Computed values

Compound  Symmetry  Functional  Remark  Result
Sc5Ag4Al  P4/mmm  TM  -  N(E) within ~0.2 eV of E_F 0.745 states/eV per atom
NiIn2AlO6  R3  CHGNet 0.3.0 (machine-learned potential)  without LO-TO splitting  highest optical phonon frequency at Γ 548 cm^-1
Al5MoRh4  P4/mmm  PBEsol  -  transverse elastic wave velocity in the polycrystal 3.404 km/s; Debye temperature derived from elastic moduli 475.8 K
BaCa3O12  C2  PBEsol  -  orientationally averaged effective hole mass (harmonic average) 2.471 mₑ; optical transition energy (median) 9.657 eV